Simulation summary

Within rSCAN, Cu$_{3}$Ru (Pmmm, orthorhombic) (remark: doubtful: it includes the strain energy of another functional's geometry) is found to have an E$_{f}$ of 0.22 eV/atom.
MgCu2SnSe3Te (Cm) was studied in HSE06 hybrid DFT, where its calculated E$_{g}$ (direct) equals 0.946 eV.
Within r2SCAN meta-GGA, Co$_{3}$CuTa$_{2}$ (R$\bar{3}$m, rhombohedral) (+6.75% shear strain between [0001] and [1-100]) is found to have a density of states within about 0.2 eV of the Fermi energy of 0.924 states/eV per atom, an energy difference ΔE with respect to the unstrained lattice of 19.58 meV atom⁻¹ and a τ of 7.517 GPa.
Mo$_{2}$S$_{8}$TaW (P3m1, trigonal) was studied in DFT-LDA, where its V/N equals 17.4 Å3/atom.
Ge5Si (P21) was studied in DFT (PBEsol), where its CBM effective mass equals 0.11 mₑ.
Within PBEsol+D4, FH$_{2}$MgRb (P4/mmm, tetragonal) (+1.5% uniaxial strain along [110]) is found to have a V/N of 13.5 Å3/atom.
NaBC (P-6m2) was studied in DFT (PBEsol), where its minimum optical phonon frequency ω$_{min}$ at the Γ point (imaginary modes negative) equals 223.5 cm^-1.
Ge$_{2}$NiPd$_{2}$Ru (P$\bar{4}$m2, tetragonal) was studied in PET-OMat-S (machine-learned potential), where its minimum optical phonon frequency ω$_{min}$ at the Γ point (imaginary modes negative) equals 68.75 cm^-1.
Cu$_{2}$S$_{3}$Sn (Cc, monoclinic) (at 9 GPa) was studied in DFT (PBEsol), where its distance from Sn to its farthest first-shell neighbor equals 2.452 angstrom and its change in cell volume equals -8.799 %.
Within HSE06 hybrid DFT, Zn2SnSiAs4 (I-42m) (at 1 GPa) is found to have a V/N of 23.1 Å3/atom.
Mg$_{2}$Pd$_{2}$Sc (C2/m, monoclinic) was studied in DFT-LDA, where its density of states within about 0.2 eV of the Fermi energy equals 0.460 states/eV per atom.
Within rMS-RPBEl, NiAs-type TiAs (P63/mmc) is found to have a density of states within about 0.2 eV of the Fermi energy of 0.760 states/eV per atom and an average band velocity magnitude at E$_{F}$ of 3.185 10⁵ m/s.
Ga3AlBP5 (Imm2) was studied in r2SCAN meta-GGA, where its mass density equals 3.610 g/cm3, its mean NN distance equals 2.270 angstrom, its lattice parameter along the a axis equals 3.704 angstrom, its unit-cell parameter b equals 3.715 angstrom, its c lattice constant equals 26.86 angstrom and its mean bond length between the P site and its 4 nearest neighbours equals 2.293 angstrom.
cubic perovskite BaO$_{3}$Si was studied in DFT-LDA, where its minimum optical phonon frequency ω$_{min}$ at the Γ point (imaginary modes negative) equals 211.2 cm^-1.
Cl$_{6}$SrTh (R$\bar{3}$, rhombohedral) was studied in r2SCAN+D4 (remark: without LO-TO splitting), where its highest optical phonon frequency at Γ equals 304 cm^-1.
Within r2SCAN meta-GGA, Al$_{2}$B$_{2}$GaN$_{5}$ (R3m, rhombohedral) (-2.25% biaxial strain in the (0001) plane, other dimensions held) is found to have an energy difference ΔE with respect to the unstrained lattice of 17.76 meV atom⁻¹ and an average of the two in-plane principal stresses (tension taken as positive) of -14.46 GPa.
As$_{2}$W (P$\bar{6}$m2, hexagonal) was studied in BEEF-vdW (remark: without LO-TO splitting), where its highest optical phonon frequency at Γ equals 300 cm^-1.
Cd$_{2}$P$_{3}$SbSn$_{2}$ (C2, monoclinic) (+4.5% biaxial strain in the (010) plane, other dimensions held) was studied in r2SCAN meta-GGA (remark: without LO-TO splitting), where its highest optical phonon frequency at Γ equals 286 cm^-1.
GaY$_{5}$ (P4/mmm, tetragonal) was studied in DFT (PBEsol) (remark: doubtful), where its unscreened plasma frequency along c equals 2.773 eV.
Ca$_{2}$CdSTe$_{2}$ (Immm, orthorhombic) was studied in r2SCAN meta-GGA, where its CBM effective mass equals 0.69 mₑ.
Within r2SCAN meta-GGA, AlIr$_{2}$Si (Fm$\bar{3}$m, cubic) is found to have a mass density of 13.72 g/cm3, a mean NN distance of 2.585 angstrom, a lattice parameter along the a axis of 5.970 angstrom and a mean bond length between the Ir site and its 8 nearest neighbours of 2.585 angstrom.
Within HSE06 hybrid DFT, NbSi$_{4}$Ti (F222, orthorhombic) is found to have a calculated energy band gap of 0.00 eV.
MnTe$_{4}$Ti (P$\bar{3}$m1, trigonal) (at 1.5 GPa) was studied in PBEsol+SOC, where its calculated energy band gap equals 0.00 eV.
Within MS2, ordered Ga$_{0.5}$Al$_{0.5}$Te (Pnma, orthorhombic) (remark: doubtful: it includes the strain energy of another functional's geometry) is found to have an E$_{f}$ of -0.31 eV/atom.
Within r2SCAN+D3(BJ), AsF$_{3}$ (Pna2$_{1}$, orthorhombic) (at 1.5 GPa) (remark: without LO-TO splitting) is found to have a highest optical phonon frequency at Γ of 706 cm^-1.
Within HSE06 hybrid DFT, Pd$_{2}$SnY (Fm$\bar{3}$m, cubic) is found to have a minimum optical phonon frequency ω$_{min}$ at the Γ point (imaginary modes negative) of 55.88 cm^-1.
Within PET-OMat-S (machine-learned potential), Mn4Pd3Cu (P4/mmm) (remark: not the ground state) is found to have a V/N of 14.7 Å3/atom.
Within HSEsol+SOC, ZrNbSiC (P63mc) is found to have a density of states within about 0.2 eV of the Fermi energy of 0.399 states/eV per atom.
Within MACE-MPA-0+D3(BJ) (machine-learned potential), Br$_{3}$ClK$_{2}$O$_{2}$Os (Fmm2, orthorhombic) is found to have a frequency of the highest optical mode at Γ in the computed cell of 900.0 cm^-1.
IrNi$_{7}$ (Fm$\bar{3}$m, cubic) was studied in r2SCAN meta-GGA, where its minimum optical phonon frequency ω$_{min}$ at the Γ point (imaginary modes negative) equals 109.9 cm^-1.
Within HSE06 hybrid DFT, B2 W$_{0.5}$Mo$_{0.5}$ is found to have a density of states within about 0.2 eV of the Fermi energy of 0.422 states/eV per atom and an average band velocity magnitude at E$_{F}$ of 6.520 10⁵ m/s.
Within SCAN+rVV10, CaLa$_{2}$NSn (P4/mmm, tetragonal) is found to have a V/N of 25.3 Å3/atom.